{"formula": "orthorhombic Co₅Ni₃Pt₇", "sg": "Cmmm, no. 65", "xc": "r²SCAN", "total magnetic moment per atom [μB/atom]": 1.06}
{"formula": "rhombohedral Ca₃IrNaO₆", "sg": "R3̄c, no. 167", "xc": "r²SCAN", "total magnetic moment per atom [μB/atom]": 0.00}